DFT results

DFT-r2SCAN gives Sr<sub>2</sub>AgIn (space group P2<sub>1</sub>/m) a permittivity at 633 nm (ε1) of -5.8 and a permittivity at 633 nm (ε2) of 10. DFT-r2SCAN gives CaPt<sub>4</sub>Sn<sub>2</sub> (space group P4<sub>2</sub>/mnm) a permittivity at 633 nm (ε1) of -4.2 and a permittivity at 633 nm (ε2) of 20.